Computed values

the reaction Co(tmeda)Cl* + AlH3Cl* → CoH(tmeda)Cl* + AlH2Cl* on Al/Co-terminated CoAl(110), tmeda: tetramethylethylenediamine by rev-vdW-DF2 (remark: this method puts whole depositions too far uphill; the program warned about an electronic state) → reaction energy (each species adsorbed separately) -0.85 eV
reaction MoH2Cp2* + O* → MoH2(Cp)* + cyclo[CH(O)CHCHCHCH]* on Mo(110) by r2SCAN+rVV10//rev-vdW-DF2 (remark: this method puts whole depositions too far uphill; an adsorbate's ring lies on the surface, and has nearly left its metal) → reaction energy (each species adsorbed separately) 1.35 eV
the reaction AlH3Cl* + NiCl* → AlH2Cl* + NiHCl* on Al-terminated NiAl(100) by optB88-vdW//rev-vdW-DF2 (remark: this method puts whole depositions too far uphill) → reaction energy (each species adsorbed separately) -0.14 eV
reaction Co(acac)* → Co(CH3C(O)CC(CH3)O)* + H* on Co/Si-terminated CoSi2(110), acac: acetylacetonate by rev-vdW-DF2 (remark: this method puts whole depositions too far uphill) → reaction energy (each species adsorbed separately) -0.03 eV
elementary step cyclo[CCCH2CH2CCCH2CH2]* → cyclo[CCCH2CH2CCCH2CH]* + H* on the Ir(100) surface by r2SCAN+rVV10//rev-vdW-DF2 (remark: not checked against measurements) → reaction energy (each species adsorbed separately) -0.30 eV
NiSi(010) surface step SiCl2CH3(ad) → SiClCH3(ad) + Cl(ad) (Ni/Si-terminated, cell edges b < a < c) by r2SCAN+rVV10//rev-vdW-DF2 (remark: not checked against measurements) → reaction energy (each species adsorbed separately) -0.75 eV
reaction MoF5* + SiI3* → MoF4* + SiFI3* on Si-terminated hexagonal MoSi2(10-11) by optB88-vdW//rev-vdW-DF2 (remark: this method puts whole depositions too far uphill; the surface itself rearranges; an adsorbate has partly split) → reaction energy (each species adsorbed separately) 0.23 eV
GaAs(110), with one OH on each top Ga and one H on each top As, etch step *Ga + *AsH + HF(g) + NH3(g) → *Ga-F + *AsH-H + NH3(g) (HF splitting its H-F bond over Ga and AsH, with NH3 as the proton's relay), 1.35 nm² cell by HSE06-D3(BJ)//r2SCAN+rVV10 (remark: not checked against measurements; other bonds change too; the surface is metastable, as it has a lower form) → reaction energy (from the separated reactants to the separated products) 1.15 eV, reaction energy (from the separated reactants to the adsorbed products, before desorption) 0.39 eV
the reaction Zr(CH3)* → Zr* + CH3* on Al-terminated D023-ZrAl3(110) by RPBE//rev-vdW-DF2 (remark: this method puts whole depositions too far uphill) → reaction energy (each species adsorbed separately) 0.43 eV
reaction Al(acac)Cl* → Al(acac)* + Cl* on Al/Cu-terminated θ-CuAl2(101), acac: acetylacetonate by rev-vdW-DF2 (remark: this method puts whole depositions too far uphill) → reaction energy (each species adsorbed separately) 0.63 eV
surface reaction CHCHCHCHC* → CHCHCHC* + CH* on the Si termination of HfSi(210) indexed with b < c < a by rev-vdW-DF2 (remark: not checked against measurements) → reaction energy (each species adsorbed separately) 0.11 eV
non-crystalline Hf2Si2O5N2, reaction Hf-N + H2 → Hf-H + H-N of one molecule with one Hf-N bond, at one 2.05 Å bond picked for a low product, with the attacked Hf bonded to 3 N and 3 O, and the leaving N to 1 Si and 2 Hf at angles of 116° and 130° to the bond by rev-vdW-DF2 on r2SCAN+rVV10 geometries (remark: the same calculation in r2SCAN+rVV10 missed its lab check on reaction energies; a learned potential made the glass; other bonds change too; the search is unsure in glasses with a metal; the attacked bond doesn't fully break) → reaction energy (from the free gas and the empty glass, negative if favourable) -0.29 eV
the reaction Pt(CH3)F5* + H* → PtF5* + CH4* on Pt(111) by rev-vdW-DF2 (remark: this method puts whole depositions too far uphill) → reaction energy (each species adsorbed separately) 0.20 eV
Si30C10O55H30 model of organosilicate glass (SiCOH) with a methyl-to-silicon ratio of 1:3, reaction Si-O + HBr → Si-Br + H-O of one molecule with one Si-O bond, at one 1.62 Å bond picked for a low transition state, with the attacked Si bonded to 4 O, and the leaving O to 2 Si at an angle of 122° to the bond by r2SCAN+rVV10 (remark: this method missed its lab check on reaction energies; the glass is a bond-switching model; the attacked bond doesn't fully break) → reaction energy (from the free gas and the empty glass, negative if favourable) 0.31 eV
decomposition of adsorbed CHCCH to adsorbed CHC and adsorbed CH on the Rh(100) surface by optB88-vdW//rev-vdW-DF2 (remark: not checked against measurements) → reaction energy (each species adsorbed separately) -0.63 eV
reaction CO* → C* + O* on Si-terminated NbSi2(10-12) precovered with 11.7 O per nm², 1.53 nm² cell by rev-vdW-DF2 (remark: not checked against measurements; the surface itself rearranges; the layer rearranges into a higher form than its reference, and a lower one may exist; the layer has a lower arrangement that the search missed; may include a further rebuilding of the surface) → reaction energy (each species adsorbed separately) -0.85 eV
CCHCHCHCHC* → 2 CHCHC* on Si-terminated Mo5Si3(110) by RPBE//rev-vdW-DF2 (remark: not checked against measurements) → reaction energy (each species adsorbed separately) 0.68 eV
slab of Si(110) whose top-layer atoms are each capped with one H, etch step (*Si)(*SiH)2Si• + Cl2(g) → (*Si)(*SiH)2SiCl + Cl(g) (the dangling bond taking Cl from Cl2), 1.25 nm² cell by r2SCAN+rVV10 (remark: not checked against measurements; other bonds change too; without the halogen atom's spin-orbit coupling) → reaction energy (from the separated reactants to the separated products) -1.66 eV, reaction energy (from the separated reactants to the adsorbed products, before desorption) -3.38 eV
non-crystalline HfSiO4, reaction Si-O + NH3 → Si-NH2 + H-O of one molecule with one Si-O bond, at one 1.62 Å bond picked as typical, with the attacked Si bonded to 4 O, and the leaving O to 2 Si at an angle of 138° to the bond by r2SCAN on r2SCAN+rVV10 geometries (remark: the same calculation in r2SCAN+rVV10 missed its lab check on reaction energies; a learned potential made the glass; other bonds change too; the search is unsure in glasses with a metal) → reaction energy (from the free gas and the empty glass, negative if favourable) 0.94 eV
non-crystalline ZrO2, reaction Zr-O + CH3OH → Zr-OCH3 + H-O of one molecule with one Zr-O bond, lowest found in a search over such bonds by r2SCAN on r2SCAN+rVV10 geometries (remark: the same calculation in r2SCAN+rVV10 missed its lab check on reaction energies; a learned potential made the glass; the search is unsure in glasses with a metal; the attacked bond doesn't fully break) → reaction energy (from the free gas and the empty glass, negative if favourable) 0.20 eV
CHNH* dissociating to CH* + NH* on Al/Cu-terminated η2 CuAl(001) in the b < c < a axis convention by rev-vdW-DF2 (remark: not checked against measurements) → reaction energy (each species adsorbed separately) 0.12 eV
Ge(110), with one H on each top Ge atom, etch step (*Ge)(*GeH)2Ge• + Cl2(g) → (*Ge)(*GeH)2GeCl + Cl(g) (the dangling bond taking Cl from Cl2), 1.36 nm² cell by RPBE//r2SCAN+rVV10 (remark: not checked against measurements; other bonds change too; without the halogen atom's spin-orbit coupling) → reaction energy (from the separated reactants to the separated products) -0.74 eV, reaction energy (from the separated reactants to the adsorbed products, before desorption) -2.13 eV
AlH2(N(CH3)2)(ads) → AlH(N(CH3)2)(ads) + H(ads) on RuAl(110) (Al/Ru-terminated) by rev-vdW-DF2 (remark: this method puts whole depositions too far uphill) → reaction energy (each species adsorbed separately) 0.06 eV
the reaction Al(N(CH3)2)(EtCp)* → Al(N(CH3)2)* + (EtCp)* on Al-terminated Ni2Al3(10-11) by r2SCAN+rVV10//rev-vdW-DF2 (remark: this method puts whole depositions too far uphill) → reaction energy (each species adsorbed separately) -0.26 eV